Calculated properties

With DFT (r2SCAN), we obtain for MoSi2 (space group I4/mmm) (C11b structure, under a constant hydrostatic pressure of 8 GPa, in tension along [001], other stresses relaxed, stress and strain counted from the hydrostatic state) (remark: past the first instability in r2SCAN) an interatomic distance of the most elongated Mo-Si neighbor pair at 12.5% strain in tension of 2.957 Å, an interatomic distance of the most elongated Mo-Si neighbor pair at 15% strain in tension of 3.037 Å, an interatomic distance of the most elongated Mo-Si neighbor pair at 17.5% strain in tension of 3.123 Å, an interatomic distance of the most elongated Mo-Si neighbor pair at 20% strain in tension of 3.208 Å, an interatomic distance of the most elongated Mo-Si neighbor pair at 22.5% strain in tension of 3.299 Å and an interatomic distance of the most elongated Mo-Si neighbor pair at 25% strain in tension of 3.386 Å.